Calculated properties

When HfPd6Bi (P4/mmm) is calculated with r2SCAN, the E<sub>f</sub> is -0.6 eV/atom.

We ran r2SCAN on Ta<sub>2</sub>NbW (Fm-3m) and found that its average Bader charge of Ta is 0.36 e, its average Bader charge of Nb is 0.31 e and its average Bader charge of W is -1.03 e.

We ran r2SCAN+rVV10 on Rb<sub>2</sub>MgU<sub>2</sub>Se<sub>6</sub> (C2/m) and found that its uranium 6d density of states at the Fermi energy per eV per uranium atom is 0.056, its uranium 5f density of states at the Fermi energy per eV per uranium atom is 1.06 and its selenium 4p density of states at the Fermi energy per eV per selenium atom is 0.049.

We ran r2SCAN on Th<sub>2</sub>Ag (I4/mcm) and found that its real part of the dielectric function at 633 nm is -21 and its imaginary permittivity ε″ at 633 nm is 28.